First-principles data

r2SCAN meta-GGA run on Ta2N (space group P-31m), Mg migration by the vacancy mechanism, on Ta's site, paired with a vacancy of Ta finished: net Bader charge of the Mg atom in the transition state = 1.65 e, magnetic moment of Mg at the transition state = 0 μB, V_rel (saddle point) = -0.6 Å^3, closest Mg-N contact in the saddle-point configuration = 2.19 angstrom